Simulation summary

formula & space group & method & remark & result & experiment \\
\hline
monoclinic MnWO4 (manganese tungstate) & P2/c & PBEsol & the highest polar mode's & zone-center transverse-optic mode frequency ω_TO 779 cm⁻¹ & - \\
cubic barium fluoride & Fm-3m & PBE & - & zone-center transverse-optic mode frequency ω_TO 164 cm⁻¹ & zone-centre TO phonon 181 cm⁻¹ (fluorite, far-IR reflectance) \\
BaMnO3 & P63mc & PBEsol & the highest polar mode's & zone-center transverse-optic mode frequency ω_TO 605 cm⁻¹ & - \\
kyawthuite (bismuth antimonate) & C2/c & BLYP & the highest polar mode's & zone-center transverse-optic mode frequency ω_TO 617 cm⁻¹ & - \\
zinc-blende boron nitride & - & revPBE+D3 & - & zone-center transverse-optic mode frequency ω_TO 1055 cm⁻¹ & zone-centre TO phonon 1056 cm⁻¹ (cubic, polycrystal, 300 K, Raman) \\
diamond cubic silicon & Fd-3m & r2SCAN-L & - & zone-center transverse-optic mode frequency ω_TO 515 cm⁻¹; long-wavelength LO phonon frequency ω_LO 515 cm⁻¹ & zone-centre TO phonon 519 cm⁻¹, zone-centre LO phonon 521 cm⁻¹ (diamond, 298 K, Raman scattering) \\
ZnCo2O4 & Fd-3m & r2SCAN+D4 & the highest polar mode's & zone-center transverse-optic mode frequency ω_TO 670 cm⁻¹ & - \\
sphalerite zinc selenide & - & r2SCAN+D4 & - & zone-center transverse-optic mode frequency ω_TO 208 cm⁻¹ & zone-centre TO phonon 213 cm⁻¹ \\
rock-salt barium oxide & - & rVV10 & - & zone-center transverse-optic mode frequency ω_TO 114 cm⁻¹ & zone-centre TO phonon 4.32 THz (rock salt, 300 K, inelastic neutron scattering) \\
orthorhombic yttrium orthoferrite & - & HSEsol & the highest polar mode's & zone-center transverse-optic mode frequency ω_TO 567 cm⁻¹ & - \\
fluorite cadmium fluoride & - & rev-vdW-DF2 & - & zone-center transverse-optic mode frequency ω_TO 212 cm⁻¹ & zone-centre TO phonon 204 cm⁻¹ (fluorite, F1u mode, infrared) \\
B1 silver fluoride & - & OFR2 & - & zone-center transverse-optic mode frequency ω_TO 193 cm⁻¹ & zone-centre TO phonon 5.1 THz (NaCl structure) \\
rock-salt calcium selenide & - & PBE+D3 & - & zone-center transverse-optic mode frequency ω_TO 186 cm⁻¹ & zone-centre TO phonon 168 cm⁻¹ \\
α-tin & Fd-3m & AM05 & - & zone-center transverse-optic mode frequency ω_TO 179 cm⁻¹; long-wavelength LO phonon frequency ω_LO 179 cm⁻¹ & zone-centre TO phonon 6 THz (α (diamond type)), zone-centre LO phonon 6 THz (α, 90 K, inelastic neutron scattering) \\
corundum-type Mg4O9Ta2 & - & PBE & the highest polar mode's & zone-center transverse-optic mode frequency ω_TO 733 cm⁻¹ & - \\